[HSE06] AuBaSb (P6₃/mmc), Rb incorporated on the Ba sublattice (Rb(Ba)), 1/8 substitution: theoretical gap between filled and empty levels = 0.000 eV
[HSE06] Al₄InAs₃Sb₂ (Cm), neutral vacant Sb site (Va(Sb)) (site 2 of 2), supercell size: 30 atoms: theoretical gap between filled and empty levels = 0.000 eV
[CAM-B3LYP] α-cristobalite germanium(IV) oxide (P4₁2₁2), Cu incorporated on the Ge sublattice (Cu(Ge)), 1/8 substitution: theoretical gap between filled and empty levels = 5.355 eV, net spin moment of the cell = 3 μB, largest spin moment on one atom = 1.143 μB
[HSE06] KAgRuF6 (P312), neutral F interstitial, 27-atom cell: theoretical gap between filled and empty levels = 0.066 eV, net spin moment of the cell = 7 μB, largest spin moment on one atom = 1.751 μB
[PBEsol] Zn₃YN₃ (P6₃/mmc), Si incorporated on the N sublattice (Si(N)) (6-fold site), Si doping level: 4.17%: theoretical gap between filled and empty levels = 0.000 eV
[DD-PBE0] FeLiC₂O₆ (R3̄), P incorporated on the O sublattice (P(O)), 1/24 substitution (remark: not the ground state): theoretical gap between filled and empty levels = 0.965 eV, net spin moment of the cell = 17 μB, largest spin moment on one atom = 4.175 μB
[r2SCAN+D3(BJ)] Sn2GeS3Se3 (P3m1), As substituting for S (site 2 of 3), 1 in 12: theoretical gap between filled and empty levels = 0.000 eV
[WC] MoMgN₂ (P6₃/mmc), Na incorporated on the Mo sublattice (Na(Mo)), 1/8 substitution: theoretical gap between filled and empty levels = 0.000 eV
[LC-ωPBE] YScO3 (R-3), neutral Sc vacancy, 40-atom cell: theoretical gap between filled and empty levels = 7.431 eV, net spin moment of the cell = 3 μB, largest spin moment on one atom = 0.715 μB
[LDA] CaOCl, neutral Cl vacancy in a sheet, 24-atom cell: theoretical gap between filled and empty levels = 0.000 eV
[HSE06] InLuBa₂Se₅ (P2₁), neutral vacant In site (Va(In)), supercell size: 36 atoms: theoretical gap between filled and empty levels = 1.211 eV, net spin moment of the cell = 1 μB, largest spin moment on one atom = 0.390 μB
[RS-DDH] rubidium hexatitanate (C2/m), neutral vacant Ti site (Va(Ti)) (site 2 of 3), supercell size: 42 atoms: theoretical gap between filled and empty levels = 2.010 eV, net spin moment of the cell = 4 μB, largest spin moment on one atom = 1.403 μB
[PBEsol] AlGa₂In₃As₆ (P2): theoretical gap between filled and empty levels = 0.098 eV
[HSE06] Sn2As2Te5 (P-3m1), Bi substituting for Te (next to 3 As), 1 in 20: theoretical gap between filled and empty levels = 0.000 eV
[r2SCAN+SOC] Au₃RbSi (R3), neutral vacant Au site (Va(Au)), supercell size: 35 atoms: theoretical gap between filled and empty levels = 0.000 eV
[SOGGA11-X] Al₂BiLaO₆ (R3), Ti incorporated on the Bi sublattice (Ti(Bi)), 1/4 substitution: theoretical gap between filled and empty levels = 5.917 eV, net spin moment of the cell = 1 μB, largest spin moment on one atom = 0.904 μB